First-principles data

r²SCAN on HSE06 geometries gives titanium-site aluminum (Al_Ti) in rutile titanium(IV) oxide (q = +1, S = 1, approx. Cs point group) a net spin on all the Al atoms of -0.01 electrons, a net spin on all the O atoms of 2.13 electrons and a net spin on all the Ti atoms of -0.12 electrons.
r²SCAN+rVV10 predicts that one Na adatom on defective free-standing monolayer 1T-PtSe2 (one Pt vacancy) (at the top of the penetration barrier) has a height above the sheet's mid-plane of -1.75 Å, a Bader charge of Na of 0.85 e, a Hirshfeld moment of Na of 0.01 μB, a net spin moment of 1 μB, a shortest Na-Se distance of 2.82 Å and a shortest Na-Pt distance of 2.90 Å.
DD-RSH-CAM gives carbon-site cobalt (Co_C) in 3C-carborundum (remark: less sure for a partly filled d or f shell; a lower state may be missing; a charge may not be stable; this method missed its lab check) a transition level above valence band (0/-1) of 2.41 eV and a transition level below conduction band (0/-1) of 0.03 eV.
r2SCAN meta-GGA gives one additional C atom incorporated in an amorphous Ta4N5 matrix (mean over cells, at the highest saddle of the easiest endless path) (remark: a learned potential made the glass) a distance from C to the nearest host atom of 1.46 Å and a coordination number of C of 4.7.
RPBE on rescaled r²SCAN geometries gives the sulfur interstitial (S_i) in IrAl [#221] (in 1 bar H2S + 1 bar H2, provided no compound precipitates) (remark: not checked against measurements; the real crystal is probably full of vacancies, unlike this ideal one; the small cell strains the interstitial, raising its energy) a log10 of the solubility in S atoms per host atom (100 °C) of -89.0, a log10 of the solubility in S atoms per host atom (400 °C) of -50.3 and a log10 of the solubility in S atoms per host atom (800 °C) of -32.2.
r²SCAN+rVV10//rev-vdW-DF2 predicts that the decomposition of surface-bound MoO2Cl to surface-bound MoOCl and oxygen adatom on Mo(111) (remark: this method puts whole depositions too far uphill) has a reaction energy (each species adsorbed separately) of 0.40 eV.
RPBE gives Co impurity at the hcp-Ru Σ13(31-40)[0001] STGB (0.83 nm² per solute atom) (remark: only its sign in r2SCAN was checked against measurements; the host has moments that may be an artifact) a Rice-Wang change in the work of separation per solute atom (negative if embrittling) (solute left where the cleavage finds it) of 0.09 eV.
r2SCAN meta-GGA gives chromium on the copper sublattice at the γus configuration for (111) slip by 1/6[11-2] in copper [#225] (remark: not checked against measurements) a segregation energy (on the site nearest the fault plane, negative if bound) of -0.037 eV and a change in the fault energy per 1% of sites (estimated for a dilute random solution) of -2.0 mJ/m².
scalar-relativistic ωB97M-V gives the isolated neutral Sc–Zr diatomic system (lowest electronic state found, classical scattering, repulsive part of the potential, vs. center-of-mass energy) (remark: not checked against measurements) a momentum-transfer cross section (at 100 eV) of 4.03 Å², a momentum-transfer cross section (at 300 eV) of 2.48 Å², a momentum-transfer cross section (at 1000 eV) of 1.30 Å² and a momentum-transfer cross section (at 3000 eV) of 0.634 Å².
r2SCAN meta-GGA gives an O atom (bonded to 1 In and 2 Zn; 2.59 Å from the defect) at interstitial H (charge -1; as H on metal; nearest metals Zn at 1.7 Å, Zn at 1.7 Å, In at 2.8 Å, Ga at 3.0 Å and Zn at 3.4 Å) in amorphous In-Ga-Zn oxide (In:Ga:Zn = 1:1:4) (remark: such values missed their lab check; a learned potential made the glass; usually not the lowest form at this charge) a quadrupole coupling C_Q of ¹⁷O of 4.02 MHz and a field-gradient asymmetry η of 0.33.
PBEsol (partly with r²SCAN force constants) + T-matrix and Boltzmann transport predicts that the lithium interstitial (Li_i) in cubic gallium monoarsenide (1E20 defects/cc, defect charge +1, free-carrier scattering off) (remark: the same calculation in r2SCAN missed its lab check on dopants that give free carriers; the defect's scattering is probably a little low) has a lattice thermal conductivity at 300 K (free paths limited by boundaries to 20 nm) of 5.32 W/(m K), a lattice thermal conductivity at 300 K (free paths limited by boundaries to 100 nm) of 11.3 W/(m K) and a lattice thermal conductivity at 300 K (free paths limited by boundaries to 1000 nm) of 21.5 W/(m K).
DFT (PBEsol) gives a rutile TiO2 supercell (8 formula units) with 1 Ge substituting for Ti (biaxially strained (001) film, ε = 0%, space group C2/m) (remark: not checked against measurements) a lowest zone-center optical phonon (24-atom cell, no LO-TO splitting) of 55 cm-1 and a highest zone-center optical phonon (24-atom cell, no LO-TO splitting) of 799 cm-1.
HSE06 ΔSCF on r²SCAN+rVV10 geometries gives a surface Hf atom (bonded to 6 O, and to C of the adsorbate; 1.5 Å below the adsorbate-free surface's top heavy atom; one of 2 alike) beside intact adsorbed MgCp2 on hydroxylated monoclinic HfO2(-111), with 2.3 terminal OH and 2.3 bridging OH per nm² (coverage 0.76 per nm²) (remark: its lab check passed, but had no case like this; partly dissociated, with a bond stretched by over 18%; less sure for a transition metal in a compound) a core-level Hf 4f7/2 binding-energy shift (relative to the substrate's own line) of 0.01 eV.
r2SCAN meta-GGA predicts that a Ga atom (bonded to 5 O; to 4 O without the defect; 2.52 Å from the defect) at interstitial H (charge -1; as a hydroxyl; nearest metals Ga at 2.5 Å, Ga at 2.7 Å, In at 2.7 Å, Ga at 3.3 Å and Zn at 3.3 Å) in amorphous InGaZnO4 of low density (5.24 g/cm³) (remark: such values missed their lab check; a learned potential made the glass; metals trap two of the electrons, and in HSE06 such forms are almost never as stable as charge +1; includes a lasting rearrangement of the glass) has a quadrupole coupling C_Q of ⁷¹Ga of -3.5 MHz and a field-gradient asymmetry η of 0.52.
HSE06 hybrid DFT gives La2InSi2 [#55] (r2SCAN-optimized geometry with lattice parameters c < a < b) a ballistic conductance per area (across the (111) plane) of 0.289 ×10¹⁵ S/m².
optB86b-vdW predicts that a 6-layer stack of BN in Ab Bc Ab Bc Ab Bc stacking (stacking written from the bottom layer up, anion sites capitalized) (remark: not checked against measurements) has a lattice constant (fixed at the lone layer's) of 2.510 Å, an interlayer binding energy (per interface) of 25.67 meV/Å², an electrostatic potential step (vacuum above minus below) of 139.4 mV and an out-of-plane 2D polarization (positive upward) of 1.234 pC/m.
r²SCAN-D4//ωB97X-D3(BJ) predicts that the ionizing electron–W(OH)3 collision producing W(OH)2 + OH⁺ + 2e in the gas phase (remark: not checked against measurements; a ground state's spin is unsure) has a thermochemical threshold energy at 0 K of 17.63 eV.
r²SCAN-D4//ωB97X-D3(BJ) gives the gas-phase dissociative electron attachment e⁻ + SiF2(OMe) → SiF2 + OCH3⁻ (remark: not checked against measurements) a thermochemical threshold energy at 0 K of 1.59 eV.
transition-state theory on optB88-vdW//r²SCAN+rVV10 predicts that the reaction OH* + BuSH → SBu* + H2O (BuSH = butanethiol) on a-Si2N2O with mixed termination (1.7 NH2 + 3.4 OH + 3.4 NH per nm²) (A = 1.18 nm², P = 10 Pa) (remark: r2SCAN+rVV10 missed its lab check on sticking probabilities; its edge-sharing tetrahedra may be unusually reactive; one patch of a glass that a learned potential made; the slab has a lower form; with estimated vibrations) has a log10 of the rate constant of the reaction from the adsorbed state in s⁻¹ (250 °C) of -4.0.
ωB97M-V//ωB97X-D3(BJ) predicts that the gas-phase dissociative ionization e⁻ + Co(iPr-amd) → Co + iPr-amd⁺ (rearranged) + 2 e⁻ (iPr-amd: N,N'-diisopropylacetamidinato) (remark: not checked against measurements) has a thermochemical threshold energy at 0 K of 8.78 eV.
a collision-limit estimate on CCSD(T)//PBE0-D3(BJ) gives the gas-phase reaction BiBr → Bi + Br (remark: not checked against measurements; spin-orbit coupling is treated only roughly) a log10 of an upper bound on the high-pressure rate constant in s⁻¹ (200 °C) of -11.7, a log10 of an upper bound on the high-pressure rate constant in s⁻¹ (300 °C) of -7.1 and a log10 of an upper bound on the high-pressure rate constant in s⁻¹ (400 °C) of -3.9.
transition-state theory on HSE06-D3(BJ)//r²SCAN+rVV10 predicts that the reaction O-H* + Hf(MeCp)2Me(OMe) → O-Hf(MeCp)2(OMe)* + CH4 (Hf(MeCp)2Me(OMe) = methoxo(methyl)bis(methylcyclopentadienyl)hafnium) on amorphous Al2O3 with 7.2 OH per 100 Å² of surface (A = 2.22 nm², P = 10 Pa) (remark: r2SCAN+rVV10 missed its lab check on sticking probabilities; includes a rearrangement of the surface; one patch of a glass that a learned potential made; the slab has a lower form) has a log10 of the net rate per site in s⁻¹, ignoring competing reactions (150 °C) of 3.6, a log10 of the net rate per site in s⁻¹, ignoring competing reactions (250 °C) of 2.0, a log10 of the net rate per site in s⁻¹, ignoring competing reactions (350 °C) of 0.8 and a log10 of the net rate per site in s⁻¹, ignoring competing reactions (450 °C) of 0.0.
LAK on r²SCAN geometries predicts that a Zn atom (neighbours O at 2.03, 2.04, 2.04 and 2.27 Å; nearest metal Zn at 2.89 Å; 2.03 Å from the defect) at an O vacancy (charge +1; the missing O was bonded to 1 Ga and 3 Zn; nearest metals Zn at 1.7 Å, Zn at 2.0 Å, Zn at 2.6 Å, Ga at 2.7 Å and Ga at 3.4 Å) in amorphous phase of In-Ga-Zn-O with 1:3:6 cation stoichiometry (remark: a learned potential made the glass; this form is never the stable one in HSE06) has a net s spin on the atom (in its PAW sphere) of 0.025 electrons, a net p spin on the atom (in its PAW sphere) of 0.021 electrons and a net d spin on the atom (in its PAW sphere) of 0.010 electrons.
optB86b-vdW on r²SCAN geometries gives silicon-site zinc (Zn_Si) in tantalum disilicide [#180] (remark: not checked against measurements) a solution energy (against bulk Zn and bulk Si) of 0.63 eV.
ωB97M-V//r²SCAN+rVV10 gives the reaction Mg(C5H5)2(g) + H* → MgC5H5* + C5H6(g) (exchange with a surface group; the molecule's C atom bonds to the surface group's H atom, and the rest of the molecule stays on the surface) at a surface Ga atom on H-covered (0001) surface of Al0.25Ga0.75N (H on 3 of every 4 surface atoms, 1.04 nm² slab cell) (remark: not checked against measurements; one random arrangement of the alloy; other bonds change too) a reaction energy (from the separated reactants to the separated products) of 0.60 eV, a reaction energy (from the separated reactants to the adsorbed products, before desorption) of -0.29 eV and a desorption energy of the gaseous product of 0.89 eV.
r²SCAN+rVV10//rev-vdW-DF2 gives an overlayer of OH on the Si-terminated hexagonal MoSi2(10-11) surface (1.07 nm² surface supercell) (remark: not checked against measurements; the surface itself rearranges) a mean formation energy per adsorbate (3.7 per nm², against H2O(g) and H2(g)) of -1.26 eV, a mean formation energy per adsorbate (7.5 per nm², against H2O(g) and H2(g)) of -1.18 eV, a mean formation energy per adsorbate (11.2 per nm², against H2O(g) and H2(g)) of -1.17 eV, a mean formation energy per adsorbate (13.1 per nm², against H2O(g) and H2(g)) of -1.16 eV and a mean formation energy per adsorbate (15.0 per nm², against H2O(g) and H2(g)) of -1.12 eV.
ωB97M-V//ωB97X-D3(BJ) gives OH neutral loss (Pd(OH)2⁻ → Pd(OH)⁻, gas phase) (remark: not checked against measurements) a dissociation energy at 0 K of 3.60 eV.
r²SCAN+rVV10 predicts that N/Al(111) with 1.2 N atoms nm⁻² adsorbed on the originally clean surface (surface unit cell of 0.83 nm²) (remark: a rebuilt layer, which a real surface needn't reach; from a provisional projection) has a mean ICOHP of the intact back bonds to Al before the modification (surface Al bonded to 1 N of the added atoms) of -1.83 eV and a mean ICOHP of the intact back bonds to Al after the modification (surface Al bonded to 1 N of the added atoms) of -1.72 eV.
DD-PBE0 gives one N atom replacing one O atom in amorphous In-Ga-Zn oxide (In:Ga:Zn atomic ratio 5:1:6) (n-type limit (EF at the CBM), chemical potentials set by ½N2 and ½O2, original first shell of the O site: Ga at 1.82 Å, In at 2.15 and 2.16 Å) (remark: a learned potential made the glass; not checked against measurements, and a related check on crystals missed; one site in one model; may include the glass's own relaxation) a formation energy (charge +1) of 4.89 eV and a formation energy (charge -1) of 3.91 eV.
r2SCAN meta-GGA predicts that the gallium-hydrogen pair (Ga_Hf–H_i) in hafnium zirconate [#7] (ferroelectric orthorhombic phase with alternating (001) planes of Hf and Zr, q = 0) (remark: such values missed their lab check, which had only other elements) has an initial-state Hf 4f binding-energy shift from the perfect crystal (one atom 3.2 Å from the defect's centre) of 0.16 eV, an initial-state Zr 3d binding-energy shift from the perfect crystal (one atom 3.3 Å from the defect's centre) of 0.12 eV, an initial-state Hf 4f binding-energy shift from the perfect crystal (one atom 3.4 Å from the defect's centre) of -0.18 eV, an initial-state Zr 3d binding-energy shift from the perfect crystal (one atom 3.4 Å from the defect's centre) of -0.21 eV and an initial-state Zr 3d binding-energy shift from the perfect crystal (one atom 4.2 Å from the defect's centre) of -0.07 eV.
r²SCAN+rVV10 predicts that the etch step (*O)2HfF2 + HF(g) → (*O)HfF3 + *OH (HF breaking the Hf-O back bond; once the site has reacted with 1 HF; Hf in place of the reacting Si atom; the site also has a dative bond to *OH) on hydroxylated α-cristobalite SiO2(101) (4.9 OH/nm², single silanols) (1.63 nm² supercell) has a length of the new Hf-F bond in the product of 1.93 Å and a length of the new O-H bond in the product of 0.97 Å.
ωB97M-V//ωB97X-D3(BJ) predicts that the gas-phase dissociation Si(OMe)2(OEt)⁺ → Si(OMe)(OEt) + OCH3⁺ (rearranged) (remark: not checked against measurements) has a dissociation energy at 0 K of 3.93 eV.